Simulation summary

| Formula | Space group | Case | Method | Remark | Result |
|---|---|---|---|---|---|
| Ba2Au | I4/mmm | La substituting for Ba, 1 in 18 | DFT (PBEsol) | - | substitution energy 0.29 eV |
| Pd$_{3}$S$_{8}$ | #148 | N$_\text{S}$ center (4-fold site), 1 of 24 replaced | r2SCAN meta-GGA | - | lattice constant a 8.345 Å; lattice constant c 9.778 Å; mean distance from the doped site to its nearest neighbour 1.555 Å; change in volume per atom -2.402 % |
| MgZn6Se5Te2 | R3m | Au substituting for Zn (site 2 of 6), 1 in 18 | r2SCAN meta-GGA | - | lattice constant a 4.110 Å; lattice constant c 71.60 Å; mean distance from the doped site to its 4 nearest neighbours 2.678 Å; change in volume per atom 0.161 % |
| half-Heusler LiAlSi | - | neutral V$_\text{Al}$ center, 48-atom supercell, elemental reference states | HSE06 hybrid DFT | doubtful: it includes the strain energy of another functional's geometry | formation energy 3.39 eV |
| VW2Ge3Si3 | I4mm | - | DFT (PBEsol) | without LO-TO splitting | highest zone-center phonon frequency 404 cm⁻¹ |
| ZrW2O8 | - | sheet | optPBE-vdW | - | calculated widest gap near the Fermi level 3.739 eV; calculated gap between filled and empty levels 3.739 eV |
| Ba$_{4}$PdZn$_{3}$ | #25 | Hg$_\text{Zn}$ center (site 3 of 3), 1 of 12 replaced | r2SCAN meta-GGA | - | density of states within about 0.4 eV of the Fermi level 0.818 states/eV per atom |
| Nb6Mo5Co | Immm | (001) surface, 6.7 Å film | r2SCAN meta-GGA | - | mean distance to the nearest neighbour 2.717 Å; distance between the film's outermost nuclei 4.469 Å; shortest distance between two atoms 2.693 Å |
| β-dibarium titanate | - | Rh$_\text{Ti}$ center, 1 of 4 replaced | HSE06 hybrid DFT | - | calculated gap between filled and empty levels 2.093 eV; net spin moment of the cell 1 μB; largest spin moment on one atom 0.488 μB |
| OsTlOCl$_{4}$ | #12 | ultrathin sheet, 2 layers thick | DFT-LDA | - | density of states within about 0.2 eV of the Fermi level 0.446 states/eV per atom |
| HgIn2PbCl4 | C2/m | - | PET-OMat-S (machine-learned potential) | - | formation energy -1.00 eV per atom |
| Li$_{2}$SiO$_{3}$ (dilithium metasilicate) | #36 | - | PBEsol+D3(BJ) | - | calculated smallest direct gap 5.606 eV |
| Pd6Ag5Bi | Cmmm | - | PET-OMat-S (machine-learned potential) | without LO-TO splitting | highest zone-center phonon frequency 181 cm⁻¹ |
| YNiAu | P21/c | (001) surface, 6.8 Å film | MACE-MPA-0 (machine-learned potential) | - | surface energy 1.23 J/m² |
| Ir$_{3}$RhCo$_{4}$ | #160 | (11$\bar{2}$0) facet, t$_{film}$ = 5.3 Å | PBEsol+DMFT | - | largest lasting moment of a d shell in the paramagnet 1.368 μB; largest instantaneous moment of a d shell 1.804 μB; mass enhancement of the quasiparticles 2.673 |
| YPd5Sn | P4/mmm | - | DFT-LDA | - | density of states within about 0.4 eV of the Fermi level 0.229 states/eV per atom |
| SrMg2Ag2Sn2 | R-3m | (10-10) surface, 6.8 Å film | DFT-LDA | - | density of states within about 0.2 eV of the Fermi level 0.488 states/eV per atom |
| Rb$_{2}$CdSnTe$_{4}$ | #121 | - | DFT-LDA | - | hole mass (harmonic mean over directions) 0.735 m_e |
| Ga$_{2}$B$_{4}$As$_{3}$Sb$_{3}$ | #156 | Be$_\text{B}$ center (site 3 of 4), 1 of 12 replaced | DFT (PBEsol) | doubtful | substitution energy -0.18 eV |
| CoNi$_{2}$ | - | thin film exposing the (001) face, thickness ~10 Å, Si replacing the outermost Ni atoms | HSE06 hybrid DFT | - | calculated band gap 0.00 eV |
| HfPtPd$_{2}$ | #139 | (100) facet, t$_{film}$ = 9.9 Å | r2SCAN meta-GGA | - | work function 4.29 eV |
| Fe$_{2}$Co$_{5}$Ni$_{3}$ | #156 | Mn$_\text{Fe}$ center (next to 3 Co, 6 Fe and 3 Ni), 25% Mn-doped | DFT (PBEsol) | - | lattice constant a 2.450 Å; lattice constant c 19.97 Å; mean distance from the doped site to its 12 nearest neighbours 2.422 Å; change in volume per atom -0.736 % |
| Ru$_{4}$AuAl$_{5}$ | #123 | (110) facet, t$_{film}$ = 8.6 Å | r2SCAN meta-GGA | - | mean distance to the nearest neighbour 2.542 Å; distance between the film's outermost nuclei 6.822 Å; shortest distance between two atoms 2.452 Å |
| TiNb$_{4}$C$_{4}$ | #87 | B$_\text{C}$ center, 1 of 16 replaced | WC | - | density of states within about 0.4 eV of the Fermi level 0.421 states/eV per atom |
| Ti$_{3}$FeRu$_{5}$Si$_{3}$ | #44 | - | SevenNet-l3i5 (machine-learned potential) | - | shear modulus (Hill average) 56.48 GPa; Young's modulus (Hill average) 158.0 GPa; highest zone-centre vibration of the computed cell 315.0 cm⁻¹; energy of mixing from TiFe2Si and TiRu2Si in the Fm-3m structure 25.60 meV/atom; Poisson's ratio (Hill average) 0.399; longitudinal speed of sound in a polycrystal 6.415 km/s |
| Mg$_{3}$La$_{4}$Co$_{2}$ | #10 | neutral V$_\text{Mg}$ center (10-fold site), supercell of 36 atoms | MS-PBEl | - | density of states within about 0.4 eV of the Fermi level 0.915 states/eV per atom |
| LiSrZnF$_{6}$ | #149 | - | PET-MAD-S 1.6 (machine-learned potential) | - | volume 13.4 Å³ per atom |
| Ti$_{2}$Mo$_{5}$ | #166 | (0001) facet, t$_{film}$ = 19.1 Å | PET-MAD-S 1.6 (machine-learned potential) | - | surface energy 3.50 J/m² |
| BaNb$_{7}$O$_{9}$ | #123 | Se$_\text{O}$ center (site 1 of 4), 1 of 18 replaced | HSE06 hybrid DFT | - | substitution energy 4.12 eV |
| Mo5RuAgAl intermetallic | Pmm2 | neutral O at an interstitial site, 32-atom cell | DFT-LDA | - | density of states within about 0.4 eV of the Fermi level 0.588 states/eV per atom |
| SrPb$_{2}$Ti$_{3}$O$_{9}$ | #6 | - | r2SCAN meta-GGA | - | lattice constant a 5.694 Å; lattice constant b 3.887 Å; lattice constant c 8.817 Å |
| TlSbSe$_{2}$ | #1 | P$_\text{Se}$ center (site 1 of 8), 1 of 16 replaced | DFT (PBEsol) | - | lattice constant a 4.054 Å; lattice constant b 8.929 Å; lattice constant c 12.44 Å; mean distance from the doped site to its nearest neighbour 2.536 Å; change in volume per atom -1.660 % |